First-principles data

At the r2SCAN meta-GGA level, As2Eu4O [I4/mmm, No. 139] shows a crystallographic density D_x of 7.18 g/cc, an energy above the convex hull of competing phases of -3 meV per atom, a crystal binding energy relative to isolated atoms of 4.33 eV per atom and a density of states at the Fermi energy of 0.08 per eV per atom.
According to r2SCAN meta-GGA, ZrNi4Sn [F-43m] has a crystallographic density D_x of 9.11 g/cc, an energy above the convex hull of competing phases of 28 meV per atom, a crystal binding energy relative to isolated atoms of 4.93 eV per atom and a density of states at the Fermi energy of 0.82 per eV per atom.
According to r2SCAN+rVV10, SnTe4Zr [Cmc21, No. 36] has a crystallographic density D_x of 6.20 g/cc, an energy above the convex hull of competing phases of 7 meV per atom and a crystal binding energy relative to isolated atoms of 3.85 eV per atom.
At the GGA-PBEsol level, AlCuLiMg [F-43m, No. 216] shows a crystallographic density D_x of 3.48 g/cc, an energy above the convex hull of competing phases of 6 meV per atom and a density of states at the Fermi energy of 0.24 per eV per atom.
According to r2SCAN+rVV10, BiInS2 [P21/c, No. 14] (spin-unpolarized) has a crystallographic density D_x of 6.09 g/cc and a crystal binding energy relative to isolated atoms of 3.32 eV per atom.
At the r2SCAN+rVV10 level, AgMgInTe3 [C2221] shows a crystallographic density D_x of 5.22 g/cc, an energy above the convex hull of competing phases of 8 meV per atom and a crystal binding energy relative to isolated atoms of 3.08 eV per atom.
According to r2SCAN+rVV10, In15Sb16Y [Cm, No. 8] has a crystallographic density D_x of 5.54 g/cc, an energy above the convex hull of competing phases of 60 meV per atom and a crystal binding energy relative to isolated atoms of 2.98 eV per atom.
According to r2SCAN meta-GGA, BF5Li2 [I41/amd, No. 141] has a crystallographic density D_x of 2.51 g/cc, an energy above the convex hull of competing phases of 24 meV per atom and a crystal binding energy relative to isolated atoms of 4.83 eV per atom.